Simulation summary

compound & space group & case & theory & remark & result \\
\hline
cubic CaTbRuH$_{6}$ & No. 216 & - & HSE06 hybrid DFT & 4f moments left out & net magnetic moment 0.00 μB/atom \\
tetragonal TaZn$_{2}$Ga & No. 123 & - & the Boltzmann equation for a metal (on r²SCAN's electron-phonon coupling, with PBEsol's spin-orbit correction) & - & mean free path of electrons at 300 K in r2SCAN, with any correction for spin-orbit coupling 24.8 nm; phonon-limited resistivity at 300 K 7.08 μΩ cm; resistivity at 300 K of a square wire 8 nm wide in r2SCAN, with any correction for spin-orbit coupling 27.7 μΩ cm; Drude lifetime of the electrons at 300 K in r2SCAN, with any correction for spin-orbit coupling 24.7 fs; ratio of the highest to the lowest resistivity by direction in r2SCAN, with any correction for spin-orbit coupling 1.12; phonon-limited resistivity at 300 K along the best direction in r2SCAN, with any correction for spin-orbit coupling 6.82 μΩ cm \\
ZnSnSbP & Cc & pair: P Sb & a learned potential, in random cells that it relaxed and DFT didn't & - & ordering energy by a learned potential, in cells that it relaxed and DFT didn't 17 meV per atom \\
GaAlAsP & R3m & - & r2SCAN meta-GGA & - & density 3.89 g/cm³; energy above competing phases 15 meV/atom; cohesive energy 3.76 eV/atom \\